First-principles data

polar orthorhombic HfO2 in Pca2_1, Mg_{Hf}–Si_{Hf} complex, charge -2, C1 symmetry, local vibrational mode: the 2nd highest of 2, mainly a stretch of O-Si by DFT-r2SCAN (remark: its lab check passed, but had no case like this; the structure may be metastable in r2SCAN; may lie within the host's longitudinal optical band) → isotope shift of the harmonic wavenumber (³⁰Si in place of ²⁸Si at the defect's Si) -5.1 cm-1
silicon dangling bond (three carbon neighbors) with added chlorine near the interface between SiO2 and the polar faces of 4H-SiC (model 3), 4H-SiC(0001) Si-face/SiO2, interface no. 1, 0.7 Å on the semiconductor side by HISS (remark: one site in one model; the site was built around H, so may be tight; a lower structure may be missing; its depth differs with its charge; not checked against measurements) → binding energy (positive if bound) relative to a free Cl atom (charge 0 before and after) 4.43 eV, binding energy (positive if bound) relative to a free Cl atom (Fermi level at the VBM of 4H-SiC) 2.61 eV, binding energy (positive if bound) relative to a free Cl atom (Fermi level at mid-gap of 4H-SiC) 4.43 eV, binding energy (positive if bound) relative to a free Cl atom (Fermi level at the CBM of 4H-SiC) 4.07 eV
gaseous TiF4(py), name: tetrafluoro(pyridine)titanium by G0W0@ωB97X-D3(BJ)//ωB97X-D3(BJ) (remark: not checked against measurements) → binding energy of occupied level 7 (counted from the highest, with levels of like energy grouped) 14.7 eV, binding energy of occupied level 8 (counted from the highest, with levels of like energy grouped) 14.8 eV, binding energy of occupied level 9 (counted from the highest, with levels of like energy grouped) 15.1 eV, binding energy of occupied level 10 (counted from the highest, with levels of like energy grouped) 15.3 eV, binding energy of occupied level 11 (counted from the highest, with levels of like energy grouped) 15.7 eV, binding energy of occupied level 12 (counted from the highest, with levels of like energy grouped) 15.7 eV
uncovered (111) face of In2O3 in its bixbyite form, surface In atom (bonded to 5 O, and to Cl of the adsorbate; 0.9 Å below the adsorbate-free surface's top heavy atom) beside intact adsorbed HfCl4, 0.56 nm⁻² coverage by r²SCAN ΔSCF on r²SCAN+rVV10 geometries (remark: its lab check passed, but had no case like this; partly dissociated, with a bond stretched by over 18%; at best metastable, as a reacted form is lower) → core-level In 3d5/2 binding-energy shift (relative to the substrate's own line) 0.21 eV, initial-state part of the In 3d5/2 shift (relative to the substrate's own line) 0.14 eV, final-state (screening) part of the In 3d5/2 shift (relative to the substrate's own line) 0.07 eV
gaseous SbH2(OSiMe3), name: dihydrido(trimethylsiloxo)antimony by binary-encounter-Bethe (BEB) theory on Hartree-Fock orbitals with an ωB97M-V threshold (remark: not checked against measurements) → total electron-impact ionization cross section at 10 eV 0.0970 Å², total electron-impact ionization cross section at 12 eV 0.673 Å², total electron-impact ionization cross section at 15 eV 2.31 Å², total electron-impact ionization cross section at 20 eV 6.59 Å², total electron-impact ionization cross section at 30 eV 12.5 Å², total electron-impact ionization cross section at 50 eV 17.1 Å²
perovskite BaTiO3 with 1 Cd for Ba in 8 formula units, stress-free, space group Amm2 by DFT-PBEsol (remark: not checked against measurements; functionals give different space groups) → lowest zone-center optical phonon (40-atom cell, no LO-TO splitting) 30 cm-1, highest zone-center optical phonon (40-atom cell, no LO-TO splitting) 779 cm-1
elementary step Si2H6* → SiH3SiH2* + H* on I-covered Mo(321) with 6.3 preadsorbed I atoms per nm², supercell area of 1.11 nm² by RPBE//rev-vdW-DF2 (remark: the layer rearranges into a higher form than its reference, and a lower one may exist; an adsorbate has partly split; the saddle is mainly another motion than the bond's breaking) → reverse activation barrier from the separately adsorbed products 0.98 eV
indium gallium oxide (amorphous, 2 In per 1 Ga), Ga atom (bonded to 5 O; 3.04 Å from the defect) at interstitial H (charge -1; as H on metal; nearest metals Ga at 1.7 Å, In at 1.9 Å, Ga at 3.0 Å, In at 3.2 Å and In at 3.4 Å) by DFT-r2SCAN (remark: not checked against measurements; a learned potential made the glass; the structure isn't a minimum in HSE06; usually not the lowest form at this charge; without the cell's charged background, about 0.2 eV higher per unit of positive charge; with the core hole its sign may differ) → initial-state Ga 1s binding-energy shift (relative to its element's mean in the defect-free film) -0.24 eV, initial-state Ga 1s binding-energy shift (relative to the same atom without the defect) -0.16 eV
c-CeO2(100) (fluorite, Fm-3m, free-standing slab, 6 cation layers), after in-plane lattice relaxation, areas referred to the as-cut slab, bare surfaces by PBEsol on r²SCAN+rVV10 geometries (remark: not checked against measurements) → surface energy (mean of both faces) 1.5 J/m², energy relative to the bulk cubic (fluorite, Fm-3m) phase 452.3 meV per cation, magnitude of the difference between its faces' vacuum levels 0.00 eV
Si_Al substitutional defect at the coincidence-site interface of IrAl(110) and Ta-terminated WC-structured TaN(0001), Γ = 1/1.14 atoms/nm², 9:16 interface supercell, twisted by 5.9°, TaN lattice strained -0.4% and -4.2% by RPBE (remark: the same calculation in r2SCAN missed its lab check; an idealized interface, with no sites tried inside the TaN; the conductor would break within itself first) → Rice-Wang change in the work of separation per solute atom (negative if embrittling) (solute on the IrAl fracture surface) -0.21 eV
0.781 at.% Zn-substituted Si (Fd-3m, impurity density 3.9×10²⁰ cm⁻³), without spin-orbit coupling, periodic arrangement of neutral dopant atoms, undoped bulk r2SCAN cell dimensions by LAK on r²SCAN geometries (remark: not checked against measurements; its carriers are neither clearly free nor bound; the valence band edge is ill-defined) → shift on doping of the lowest level into which the valence band edge splits (minority spin) -0.231 eV, spectral weight of the lowest level into which the valence band edge splits (minority spin) 43 %, shift on doping of the second-lowest level into which the valence band edge splits (minority spin) 0.307 eV, spectral weight of the second-lowest level into which the valence band edge splits (minority spin) 55 %
α-cristobalite SiO2(101) with a single-silanol density of 4.9 nm⁻², band of the umbrella of CH3 bonded to Hf (one mode per cell) at the reacting site after the step O-H* + Hf(MeCp)2Me(OMe) → O-Hf(MeCp)Me(OMe)* + MeCpH, 1.6 nm² surface cell by rev-vdW-DF2 (remark: such values missed their lab check in r2SCAN+rVV10; the product may have lower forms) → harmonic wavenumber 1142 cm-1
intact Si–N bond near the interface between Si3N4 and Si(001), 1.8 Å into the amorphous Si3N4 from interface 1, total charge 0, reaction: among the atoms of Si-N + H2, a step that breaks H-H and forms Si-H, Si-H and N-H by DFT-HSE06 (remark: one path at one site in one model; a more direct path may be much lower; not checked against measurements) → forward barrier 1.56 eV, reverse barrier 0.59 eV
GaF3(01-12) with an extra GaF3 formula unit, reaction Ga* + 3 F* + 3 CH3OH(g) → Ga(OCH3)3(g) + 3 HF(g) at the added Ga atom (originally bonded to 6 F), 2.01 nm² supercell by r²SCAN+rVV10 (remark: this method missed its lab check on which materials etch) → overall reaction energy per atom removed 3.81 eV
bare hexagonal La2O3(0001), Si atom (in Cl3Si; bonded to 3 Cl, and to O of the surface) of reacted SiCl4 (split into Cl3Si (on La and O) and Cl (on La)), coverage 0.83 per nm² by PBEsol ΔSCF on r²SCAN+rVV10 geometries (remark: not checked against measurements; other products may be lower; a little less sure, as it converged slowly) → core-level Si 2p3/2 binding-energy shift (relative to Si bonded to 4 Cl in gaseous SiCl4) -2.05 eV
Si-doped MgZnO2 (Pmc2₁), 6.25% Si_Zn, 1.3×10²¹ cm⁻³, atomically ordered alloy, neutral dopants on a regular lattice, r2SCAN cell of the dopant-free crystal, SOC off by DFT-r2SCAN (remark: not checked against measurements) → Fermi level above the conduction band edge 1.542 eV
hydroxylated α-Al2O3(0001) surface with 15.3 bridging OH groups per nm², ordered monolayer of the silanetriol C11H24O3Si (O-H* + R-Si(OH)3 → O-Si(OH)2R* + H2O, R = undec-10-enyl), 5.11 molecules per square nanometre, with 1 in the computational cell by rev-vdW-DF2 (remark: the silanes aren't cross-linked) → number of gauche bonds in the tails 0 per cell, mean number of bonds to the surface 1 per molecule, bond length from the molecule's Si to the surface's O 1.66 Å
4H-SiC, Ga_{Si}–F_{i} complex, 4H polytype, charge -1, spin 1/2, on the hexagonal site of Si, about C1 symmetry, nucleus: F with 2 Si at 1.79 to 1.97 Å and 1 Ga at 1.95 Å, part of the defect, 2.25 Å from the atom with the most spin by PBEsol on HSE06 geometries (remark: this charge is never the stable one) → net spin on the atom (in its Voronoi cell) 0.057 electrons
a-InGaZnO (In:Ga:Zn = 3:2:1), Ga atom (bonded to 4 O; 3.71 Å from the defect) at interstitial H (charge +1; as a hydroxyl; nearest metals Zn at 2.4 Å, In at 2.6 Å, Zn at 2.8 Å, Ga at 3.2 Å and Ga at 3.4 Å) by LAK on r²SCAN geometries (remark: such values missed their lab check; a learned potential made the glass) → quadrupole coupling C_Q of ⁷¹Ga 23.3 MHz
cubic Al3Sc in Pm-3m, random distribution of Zn on the Al sublattice, Al-site fraction 4%, overall site fraction 2.9/100 by DFT-PBEsol → density 3.21 g/cm³, volume change from the perfect crystal with as many sites (uncertain by 0.5 points or more) -0.4 %
gas-phase reaction SiCl(CH3)3 + HI → SiClI(CH3)2 + CH4 by CCSD(T)//ωB97X-D3(BJ) (remark: the same calculation in ωB97M-V missed its lab check on activation energies; its basis overbinds saddles with such heavy atoms, so the barrier is probably too low) → activation enthalpy at 298 K (from separated reactants, singlet path) 154.0 kJ/mol
bimolecular gas-phase exchange YCl3 + AlH(CH3)2 → YHCl2 + Al(CH3)2Cl by collision-limit rate theory on PW6B95-D3(BJ)//ωB97X-D3(BJ) (remark: not checked against measurements; no saddle was found, and the real rate may be far lower; the pair may be trapped as a complex) → log10 of an upper bound on the rate constant in cm³ molecule⁻¹ s⁻¹ (100 °C, high-pressure limit) -17.3, log10 of an upper bound on the rate constant in cm³ molecule⁻¹ s⁻¹ (200 °C, high-pressure limit) -15.4, log10 of an upper bound on the rate constant in cm³ molecule⁻¹ s⁻¹ (300 °C, high-pressure limit) -14.2, log10 of an upper bound on the rate constant in cm³ molecule⁻¹ s⁻¹ (400 °C, high-pressure limit) -13.3
cubic MgO in Fm-3m, Li_{Mg}–Sc_{Mg} complex, ground-state configuration in each charge state by DFT-HSE06 (remark: the supercell may bias an open shell's anisotropy; not checked against measurements) → slope of the formation energy with tensile biaxial strain in the (001) plane (charge +1, Fermi level at the valence band top, minimum over orientations) -70 meV/%, slope of the formation energy with tensile biaxial strain in the (001) plane (charge +1, Fermi level at the valence band top, maximum over orientations) -51 meV/%, slope of the formation energy with tensile strain under uniaxial stress along [110] (charge +1, Fermi level at the valence band top, minimum over orientations) -39 meV/%, slope of the formation energy with tensile strain under uniaxial stress along [110] (charge +1, Fermi level at the valence band top, maximum over orientations) -21 meV/%
O replacing a dangling-bond N atom whose back-bonds go to two Ga and one Al, near an interface of Si3N4 on polar Al0.25Ga0.75N, depth 1.1 Å in the Al0.25Ga0.75N, N-polar (000-1) face against Si3N4, interface 2 by DFT-HSE06 (remark: one site in one model; not checked against measurements) → passivation reaction energy (negative if exothermic) exchanging atoms with O2 molecules and N2 molecules (Fermi level at mid-gap of Al0.25Ga0.75N) -4.21 eV